Pb₂Sn₂TeSe₃ [Cm] by r²SCAN+rVV10 => ΔHf -0.48 eV per atom
Al₈P₇As [Amm2], neutral Al vacancy (site 5 of 6), 32-atom simulation cell by r2SCAN (remark: doubtful: the cell, or its vacuum, may be too small for this result) => calculated width of the largest electronic gap close to EF 1.224 eV
Ca₂PtAs₂(110) slab [C2/m], 7.9 Å thin film by r²SCAN+SOC => workfunction 4.10 eV
calcium metavanadate (CaV₂O₆) [C2/m], Re dopant on a vanadium site, 25% Re substitution by LDA (remark: doubtful: the moment doesn't fit the electron count, so bands are partly filled on this k-mesh) => cell spin magnetic moment 1.624 μB, maximum spin magnetic moment on a single atom 0.577 μB
Ba₂InO₃F(100) slab [P4/nmm], 4.2 Å thin film by optPBE-vdW (remark: doubtful: it includes the strain energy of another functional's geometry) => surface energy γ 0.77 J/m²
Nb₃WMo₂(010) slab [Cm], 4.8 Å thin film by optB88-vdW => N(E) within ~0.2 eV of EF 1.022 states/eV per atom
MnFeCoPd(110) slab [P4mm], 5.8 Å thin film by HSE06 (remark: doubtful: the cells may be in different spin or electronic states, so their differences needn't come from the stated change) => magnetic moment per atom 2.40 μ_B/atom
BaSr₂CaZr₂Ti₂O₁₂ [R3m] by SevenNet-l3i5 (machine-learned potential) => frequency of the highest optical mode at Γ in the computed cell 845.6 cm-1
Zr₂Pt₂Ga(100) slab [C2/c], 17.7 Å thin film by PET-MAD-S 1.6 (machine-learned potential) => surface energy γ 1.95 J/m²
Eu₃B₂O₆ [R-3c], Al dopant on a B site, site fraction 1/8 by r2SCAN => cell spin magnetic moment 82 μB, maximum spin magnetic moment on a single atom 6.701 μB
TaSnSSe₃ [P3m1], I dopant on a S site, site fraction 1/4 by r²SCAN+D3(BJ) => unit-cell parameter a 3.690 Å, cell parameter along the c axis 12.49 Å, avg. dopant–NN distance (3 neighbors) 2.984 Å, relative change in mean atomic volume 4.836 %
PdCu₂Au₂ [C2/m] by PBEsol => N(E) within ~0.4 eV of EF 0.338 states/eV per atom, E_mix (ref. PdCu₄ and PdAu₄, both I4/m) -10.77 meV atom⁻¹
TiMnO₄(001) slab [P2/c], 7.3 Å thin film by HSE06 (remark: not the ground state) => calculated electronic band gap 2.15 eV
Ag₄Cl₂IBr [I-4] by HSE12s => harmonic average of the effective mass of holes over crystal directions 0.815 m_e
Au₃In₄Sn₂ [P-3m1] by r2SCAN => unit-cell parameter a 4.715 Å, cell parameter along the c axis 11.32 Å
Ca₂MgAu [P4/mmm] by N12 => N(E) within ~0.4 eV of EF 0.731 states/eV per atom
antifluorite magnesium germanide(111) slab, 14.7 Å thin film by r2SCAN => surface energy γ 0.66 J/m²
HfPdIn [P31m] by PBEsol => N(E) within ~0.4 eV of EF 0.498 states/eV per atom
Cs₄BeP₂(11-20) slab [R-3m], 14.9 Å thin film by HSE06 => surface energy γ 0.24 J/m²
Pd₆CuAs(100) slab [I4/mmm], 4.0 Å thin film by HSE06 => calculated electronic band gap 0.00 eV
rhombohedral arsenic, nanosheet, 3-layer by HSE06+D3(BJ) => calculated electronic band gap 0.00 eV; vs lab value: bulk As (amorphous): band gap 1.18 eV (300 K)
Ba₂V₃O₉ [P2₁], Cl dopant on an O site (site 9 of 9), site fraction 1/18 by LC-ωPBE => calculated E_gap (HOMO-LUMO) 8.157 eV, cell spin magnetic moment 3 μB, maximum spin magnetic moment on a single atom 1.589 μB
Sc₂Hf₃N₄(10-11) slab [P-3m1], 10.8 Å thin film by r²SCAN+D3(BJ)-ATM+SOC => N(E) within ~0.2 eV of EF 0.317 states/eV per atom
Ga₃NP₂(010) slab [Imm2], 21.9 Å thin film by HSE06 => calculated electronic band gap 1.13 eV
CoPt₂Cu(100) slab [I4/mmm], 5.7 Å thin film by r2SCAN => surface energy γ 2.01 J/m²
HfTa₃C₂ [P6₃/mmc] by r²SCAN+SOC => N(E) within ~0.4 eV of EF 0.553 states/eV per atom
antiperovskite Sc₃InN by r²SCAN-L => N(E) within ~0.4 eV of EF 0.482 states/eV per atom
MgCu2In [Fm-3m], (110) surface, 8.9 Å film by LDA (remark: doubtful: it includes the strain energy of another functional's geometry) => surface energy γ 1.10 J/m²
Cu₂ZnGeS₂Se₂(010) slab [Pmn2₁], 13.2 Å thin film by r2SCAN => electron affinity χ 4.10 eV
YScCr₂O₈(100) slab [I-4m2], 6.9 Å thin film by PET-OMat-S (machine-learned potential) => surface energy γ 0.38 J/m²
tetragonal spinel ZnV₂O₄, Pd dopant on a Zn site, site fraction 1/4 by r2SCAN (remark: not the ground state; doubtful: the cells may differ in a second way, such as a distortion that only some of them made, so their differences needn't come from the stated change) => N(E) within ~0.4 eV of EF 0.463 states/eV per atom
L21 FeCo₂Ga(110) slab, 4.0 Å thin film by r2SCAN => N(E) within ~0.2 eV of EF 0.666 states/eV per atom, spin polarization near EF -54.18 %, maximum spin magnetic moment on a single atom 3.057 μB